Simulation summary

formula & space group & method & E$_{f}$ [eV atom⁻¹] & expt. \\
\hline
B2 LuIr & Pm-3m & r²SCAN & -0.98 & formation enthalpy -171 kJ/mol (298 K, high temperature calorimetry) \\
half-Heusler MnPtSn & - & optB88-vdW & -0.31 & - \\